Compound & Symmetry & Theory & Result \\
\hline
CoAm$_2$O$_4$ & P$\bar{1}$ & r2SCAN+U & states at the Fermi level per eV per atom of its element (Co 3d) 0.11; states at the Fermi level per eV per atom of its element (Am 6d) 0.047; states at the Fermi level per eV per atom of its element (Am 5f) 1.07; states at the Fermi level per eV per atom of its element (O 2p) 0.094 \\
NiAu$_6$Zn$_5$ & Immm & DFT-r2SCAN & states at the Fermi level per eV per atom of its element (Ni 3d) 1.01; states at the Fermi level per eV per atom of its element (Au 5d) 0.074; states at the Fermi level per eV per atom of its element (Zn 3d) 0.006 \\
Sr$_6$Ca$_3$Ir & Cmcm & DFT-r2SCAN & states at the Fermi level per eV per atom of its element (Sr 4d) 0.75; states at the Fermi level per eV per atom of its element (Ca 3d) 0.59; states at the Fermi level per eV per atom of its element (Ir 5d) 0.11 \\
UCoGe & Pnma & DFT-r2SCAN & states at the Fermi level per eV per atom of its element (U 6d) 0.10; states at the Fermi level per eV per atom of its element (U 5f) 0.95; states at the Fermi level per eV per atom of its element (Co 3d) 0.21; states at the Fermi level per eV per atom of its element (Ge 4s) 0.006; states at the Fermi level per eV per atom of its element (Ge 4p) 0.14 \\
Mg$_2$Pt$_2$Sn & Immm & DFT-r2SCAN & states at the Fermi level per eV per atom of its element (Pt 5d) 0.24; states at the Fermi level per eV per atom of its element (Sn 5s) 0.058; states at the Fermi level per eV per atom of its element (Sn 5p) 0.66 \\
Y$_3$Zn$_4$Ge$_4$ & Immm & DFT-r2SCAN & states at the Fermi level per eV per atom of its element (Y 4d) 0.59; states at the Fermi level per eV per atom of its element (Zn 3d) 0.010; states at the Fermi level per eV per atom of its element (Ge 4s) 0.009; states at the Fermi level per eV per atom of its element (Ge 4p) 0.13 \\
PdPt$_5$Zn$_6$ & P2/m & DFT-r2SCAN & states at the Fermi level per eV per atom of its element (Pd 4d) 0.11; states at the Fermi level per eV per atom of its element (Pt 5d) 0.13; states at the Fermi level per eV per atom of its element (Zn 3d) 0.008 \\
Ti2RuIn & P4/mmm & DFT-r2SCAN & states at the Fermi level per eV per atom of its element (Ti 3d) 1.33; states at the Fermi level per eV per atom of its element (Ru 4d) 0.33; states at the Fermi level per eV per atom of its element (In 5s) 0.008; states at the Fermi level per eV per atom of its element (In 5p) 0.16 \\
Os$_2$B$_3$ & P6$_3$/mmc & DFT-r2SCAN & states at the Fermi level per eV per atom of its element (Os 5d) 0.31; states at the Fermi level per eV per atom of its element (B 2p) 0.049 \\
Sr$_3$Au$_4$Bi$_4$ & Immm & r2SCAN+rVV10 & states at the Fermi level per eV per atom of its element (Sr 4d) 0.17; states at the Fermi level per eV per atom of its element (Au 5d) 0.063; states at the Fermi level per eV per atom of its element (Bi 6s) 0.026; states at the Fermi level per eV per atom of its element (Bi 6p) 0.34 \\
La$_3$Ni$_2$PtSn$_3$ & P$\bar{6}$2m & DFT-r2SCAN & states at the Fermi level per eV per atom of its element (La 5d) 0.32; states at the Fermi level per eV per atom of its element (La 4f) 0.027; states at the Fermi level per eV per atom of its element (Ni 3d) 0.20; states at the Fermi level per eV per atom of its element (Pt 5d) 0.087; states at the Fermi level per eV per atom of its element (Sn 5s) 0.017; states at the Fermi level per eV per atom of its element (Sn 5p) 0.12 \\
SmMn$_6$Ge$_6$ & P6/mmm & DFT-r2SCAN & states at the Fermi level per eV per atom of its element (Sm 5d) 0.28; states at the Fermi level per eV per atom of its element (Mn 3d) 0.44; states at the Fermi level per eV per atom of its element (Ge 4s) 0.010; states at the Fermi level per eV per atom of its element (Ge 4p) 0.11 \\
Ca$_2$AuAl & Amm2 & DFT-r2SCAN & states at the Fermi level per eV per atom of its element (Ca 3d) 0.60; states at the Fermi level per eV per atom of its element (Au 5d) 0.080; states at the Fermi level per eV per atom of its element (Al 3p) 0.92 \\
Zr$_4$RuCu & Cmmm & DFT-r2SCAN & states at the Fermi level per eV per atom of its element (Zr 4d) 0.57; states at the Fermi level per eV per atom of its element (Ru 4d) 0.41; states at the Fermi level per eV per atom of its element (Cu 3d) 0.076 \\
CrFeRuGe & F$\bar{4}$3m & DFT-r2SCAN & states at the Fermi level per eV per atom of its element (Cr 3d) 0.13; states at the Fermi level per eV per atom of its element (Fe 3d) 0.11; states at the Fermi level per eV per atom of its element (Ru 4d) 0.062; states at the Fermi level per eV per atom of its element (Ge 4s) 0.002; states at the Fermi level per eV per atom of its element (Ge 4p) 0.019 \\
ErNiGa & Pnma & DFT-r2SCAN & states at the Fermi level per eV per atom of its element (Er 5d) 0.54; states at the Fermi level per eV per atom of its element (Ni 3d) 0.40; states at the Fermi level per eV per atom of its element (Ga 4s) 0.034; states at the Fermi level per eV per atom of its element (Ga 4p) 0.53 \\
Mg$_{17}$RhZn$_{11}$ & Cm & DFT-r2SCAN & states at the Fermi level per eV per atom of its element (Rh 4d) 0.38; states at the Fermi level per eV per atom of its element (Zn 3d) 0.005 \\
HfRh$_2$Ir & P4/mmm & DFT-r2SCAN & states at the Fermi level per eV per atom of its element (Hf 5d) 0.44; states at the Fermi level per eV per atom of its element (Rh 4d) 0.62; states at the Fermi level per eV per atom of its element (Ir 5d) 0.74 \\
Tb$_2$Co$_3$Si$_5$ & Ibam & DFT-r2SCAN & states at the Fermi level per eV per atom of its element (Tb 5d) 0.47; states at the Fermi level per eV per atom of its element (Co 3d) 0.72; states at the Fermi level per eV per atom of its element (Si 3p) 0.22 \\
ZrTi$_4$N$_2$ & R$\bar{3}$m & DFT-r2SCAN & states at the Fermi level per eV per atom of its element (Zr 4d) 1.42; states at the Fermi level per eV per atom of its element (Ti 3d) 1.09; states at the Fermi level per eV per atom of its element (N 2p) 0.086 \\
La$_3$Ga$_2$Si$_3$ & Cmcm & DFT-r2SCAN & states at the Fermi level per eV per atom of its element (La 5d) 0.63; states at the Fermi level per eV per atom of its element (La 4f) 0.087; states at the Fermi level per eV per atom of its element (Ga 4s) 0.050; states at the Fermi level per eV per atom of its element (Ga 4p) 0.21; states at the Fermi level per eV per atom of its element (Si 3p) 0.19 \\
ScRuIrIn & Pmmm & DFT-r2SCAN & states at the Fermi level per eV per atom of its element (Sc 3d) 0.23; states at the Fermi level per eV per atom of its element (Ru 4d) 0.61; states at the Fermi level per eV per atom of its element (Ir 5d) 0.47; states at the Fermi level per eV per atom of its element (In 5s) 0.018; states at the Fermi level per eV per atom of its element (In 5p) 0.18 \\
Mn$_2$Pd$_3$Zn & P2/m & DFT-r2SCAN & states at the Fermi level per eV per atom of its element (Mn 3d) 0.079; states at the Fermi level per eV per atom of its element (Pd 4d) 0.044; states at the Fermi level per eV per atom of its element (Zn 3d) 0.002 \\
VZn$_8$ & I4/mmm & DFT-r2SCAN & states at the Fermi level per eV per atom of its element (V 3d) 1.27; states at the Fermi level per eV per atom of its element (Zn 3d) 0.008 \\
Gd3N2S & P-3m1 & DFT-r2SCAN & states at the Fermi level per eV per atom of its element (Gd 5d) 0.31; states at the Fermi level per eV per atom of its element (Gd 4f) 0.028; states at the Fermi level per eV per atom of its element (N 2p) 0.037; states at the Fermi level per eV per atom of its element (S 3p) 0.041 \\
Hg$_2$AsF$_6$ & C2/m & r2SCAN+rVV10 & states at the Fermi level per eV per atom of its element (Hg 5d) 0.005; states at the Fermi level per eV per atom of its element (As 4s) 0.00; states at the Fermi level per eV per atom of its element (As 4p) 0.002; states at the Fermi level per eV per atom of its element (F 2p) 0.003 \\
Cs$_2$RbNiBr$_6$ & P$\bar{3}$m1 & r2SCAN+U+rVV10 & states at the Fermi level per eV per atom of its element (Ni 3d) 0.19; states at the Fermi level per eV per atom of its element (Br 4p) 0.34 \\
MnFe2Sn3 & Cmmm & DFT-r2SCAN & states at the Fermi level per eV per atom of its element (Mn 3d) 0.60; states at the Fermi level per eV per atom of its element (Fe 3d) 0.88; states at the Fermi level per eV per atom of its element (Sn 5s) 0.070; states at the Fermi level per eV per atom of its element (Sn 5p) 0.31 \\
MnHf$_3$N$_4$ & I4/mmm & DFT-r2SCAN & states at the Fermi level per eV per atom of its element (Mn 3d) 0.15; states at the Fermi level per eV per atom of its element (Hf 5d) 0.38; states at the Fermi level per eV per atom of its element (N 2p) 0.080 \\
Sc$_5$Zr$_3$ & Cmmm & DFT-r2SCAN & states at the Fermi level per eV per atom of its element (Sc 3d) 0.91; states at the Fermi level per eV per atom of its element (Zr 4d) 1.26 \\
Li6Bi2O7 & P21/c & DFT-r2SCAN & states at the Fermi level per eV per atom of its element (Bi 6s) 0.045; states at the Fermi level per eV per atom of its element (Bi 6p) 0.007; states at the Fermi level per eV per atom of its element (O 2p) 0.032 \\
Cu$_{11}$Ga & Cmmm & DFT-r2SCAN & states at the Fermi level per eV per atom of its element (Cu 3d) 0.11; states at the Fermi level per eV per atom of its element (Ga 4s) 0.12; states at the Fermi level per eV per atom of its element (Ga 4p) 0.47 \\